DFT results

When IrNiRh (C2/m, #12) is calculated with r²SCAN, the nearest neighbours (Rh–Rh) is 2.55 Å and the nearest neighbours (Ni–Ir) is 2.59 Å. We ran r2SCAN+rVV10 shifted to the HSE06 gap on BaBr8In2Pa (P2/m, #10) and found that its refractive index at 589 nm (at 26° from c) is 1.89, its refractive index at 589 nm (along b) is 1.97 and its refractive index at 589 nm (at 42° from a) is 2.02. We ran r2SCAN+rVV10 on Cl4F2Rb2Ti (C2/m, #12) and found that its mean Bader basin volume (Rb) is 26.3 Å³, its mean Bader basin volume (Ti) is 7.5 Å³, its mean Bader basin volume (Cl) is 31.1 Å³ and its mean Bader basin volume (F) is 17.0 Å³. We ran r²SCAN on B2Co3Er (P6/mmm, #191) (remark: 4f moments left out) and found that its log moment slope with log volume is 3.18 and its hydrostatic bulk modulus is 216 GPa. We ran r2SCAN+U on Cu3Nb2O8 (P-1, #2) and found that its electrons per atom (filled shells, Cu 3d) is 9.2, its band centre from the valence band top (filled shells, Cu 3d) is -3.30 eV, its electrons per atom (filled shells, Nb 4d) is 2.6, its band centre from the valence band top (filled shells, Nb 4d) is -3.71 eV, its electrons per atom (filled shells, O 2p) is 5.0 and its band centre from the valence band top (filled shells, O 2p) is -2.73 eV. When CoCrNiRh (Pmmm, #47) is calculated with r²SCAN, the mean Bader basin volume (Cr) is 9.9 Å³, the mean Bader basin volume (Co) is 11.2 Å³, the mean Bader basin volume (Ni) is 11.7 Å³ and the mean Bader basin volume (Rh) is 15.7 Å³. When CdF6ScTl (Imma, #74) is calculated with r²SCAN, the mean electron effective mass is 1.50 m_e. We ran r2SCAN+rVV10 shifted to the HSE06 gap on Ce(H2PO2)3·H2O (P-1, #2) and found that its refractive index at long wavelengths is 1.56, its electronic permittivity is 2.44, its refractive index at 589 nm is 1.57, its birefringence at long wavelengths is 0.026, its birefringence at 589 nm is 0.027 and its Abbe number is 84. When In3SbTe2 (P-3m1) is calculated with r2SCAN+rVV10, the interband ε2 (3 eV) is 16 and the interband ε2 (5 eV) is 6.3. We ran r2SCAN+SOC on KAl9O14 (P21/c) and found that its r2SCAN gap with the coupling is 4.99 eV. When BeBrH (Cmc2_1, #36) is calculated with r2SCAN+rVV10, the electrons per atom (filled shells, H 1s) is 1.1, the band centre from the valence band top (filled shells, H 1s) is -3.22 eV, the electrons per atom (filled shells, Br 4p) is 5.2 and the band centre from the valence band top (filled shells, Br 4p) is -1.59 eV. When In5La4Sr (P4/mmm, #123) is calculated with r²SCAN, the colour CIELAB (L*) is 83, the colour CIELAB (a*) is -3, the colour CIELAB (b*) is 2 and the colour CIELAB (C*) is 4. When CuNi8Pd6 (P-1, #2) is calculated with r²SCAN, the mean Bader basin volume (Ni) is 11.0 Å³, the mean Bader basin volume (Pd) is 14.9 Å³ and the mean Bader basin volume (Cu) is 11.2 Å³. We ran r2SCAN+rVV10 on CsK2InAs2 (Ibam) and found that its field gradient Vzz (As) is -14.9 ×10²¹ V/m², its field gradient's asymmetry (As) is 0.35, its quadrupole coupling size (As) is 112 MHz and its highest NQR line (As) is 57.2 MHz. When BaLa2O14Te5 (C2/c, #15) is calculated with r²SCAN, the elastic constant (C46) is 7.3 GPa. When CsI6ScV (P312, #149) is calculated with r2SCAN+U+rVV10, the electrons per atom (filled shells, Cs 5p) is 6.0, the band centre from the valence band top (filled shells, Cs 5p) is -8.21 eV, the electrons per atom (filled shells, Sc 3d) is 1.6, the electrons per atom (filled shells, V 3d) is 3.7, the band centre from the valence band top (filled shells, V 3d) is -0.71 eV and the electrons per atom (filled shells, I 5p) is 5.4. We ran r²SCAN on AcNaO8Tc2 (I-4, #82) and found that its effective density of valence states at 300 K is 9.8e+20 per cm³, its distance to the next valence band of its spin is 2.79 eV and its distance to the valence top of the other spin is 0.10 eV. We ran r²SCAN on Cu2Si4Sr3 (C2/m, #12) and found that its interband ε2 (3 eV) is 11 and its interband ε2 (5 eV) is 6.5. We ran r²SCAN on AgGe3Sr (I4mm, #107) and found that its nearest neighbours (Ag–Ge) is 2.58 Å and its nearest neighbours (Sr–Ge) is 3.43 Å. When Pt7Rh4Zr (P-1, #2) is calculated with r²SCAN, the states at the Fermi level per eV per atom of its element (Zr 4d) is 0.23, the states at the Fermi level per eV per atom of its element (Rh 4d) is 1.73 and the states at the Fermi level per eV per atom of its element (Pt 5d) is 0.98. We ran r²SCAN on C2SZr3 (P6_3/mmc, #194) and found that its unscreened plasma energy of free electrons is 3.15 eV, its least unscreened plasma energy over polarisations is 2.44 eV, its lowest plasmon is 20.50 eV, its plasmonic quality −ε1/ε2 at 633 nm is 0.02, its sunlight absorbed by an opaque piece is 49 % and its daylight through a 10 nm film is 36 %. When AlPdTiZn (F-43m, #216) is calculated with r²SCAN (remark: metallic, and in good metals electrons carry most of the heat), the bulk over shear modulus is 3.70, the longitudinal sound speed is 5.37 km/s, the transverse sound speed is 2.39 km/s, the mean sound speed is 2.70 km/s, the Debye temperature is 327 K and the minimum lattice thermal conductivity is 0.94 W/(m K). We ran HSE06 on FrNaPo (P4/nmm, #129) and found that its calculated band gap is 1.75 eV. We ran r2SCAN+U on CrF8Li2Tl (Cmmm, #65) and found that its electron mass (along a) is 0.57 m_e, its electron mass (along c) is 0.86 m_e and its electron mass (along b) is 1.4 m_e. When NiSc3Te2Zr3 (P-62m, #189) is calculated with r²SCAN, the field gradient Vzz (Sc) is -3.49 ×10²¹ V/m², the field gradient's asymmetry (Sc) is 0.63, the quadrupole coupling size (Sc) is 18.6 MHz, the highest NQR line (Sc) is 3.81 MHz, the field gradient Vzz (Zr) is -4.75 ×10²¹ V/m² and the field gradient's asymmetry (Zr) is 0.70. When Ba2GaNPt (P2_1/m, #11) is calculated with r2SCAN+rVV10, the absorption of a small sphere in water (400 to 700 nm) is 11 μm²/μm³ and the absorption of a small sphere in water (700 to 1350 nm) is 9.6 μm²/μm³. When CaO6P2Tl2 (R-3m, #166) is calculated with r²SCAN, the energy above hull is 29 meV/atom, the cohesive energy is 4.98 eV/atom, the density is 5.90 g/cm³ and the formation energy with spin-orbit coupling is -2.214 eV/atom. When NiRu2Ir3 (C2/m) is calculated with r²SCAN, the mean Bader basin volume (Ni) is 10.1 Å³, the mean Bader basin volume (Ru) is 13.2 Å³ and the mean Bader basin volume (Ir) is 14.7 Å³. We ran r²SCAN on CeP2Ru2 (I4/mmm, #139) and found that its absorption of a small sphere in water (400 to 700 nm) is 14 μm²/μm³ and its absorption of a small sphere in water (700 to 1350 nm) is 4.1 μm²/μm³. When LaSe8Ti4 (R-3m, #166) is calculated with r²SCAN, the mean Bader basin volume (La) is 22.6 Å³, the mean Bader basin volume (Ti) is 10.1 Å³ and the mean Bader basin volume (Se) is 32.6 Å³. We ran r2SCAN+rVV10 on AuBiGe (C2, #5) and found that its formation energy is 0.08 eV/atom. We ran HSE06 on CrF4Pb (I4/mcm, #140) and found that its calculated band gap is 3.33 eV.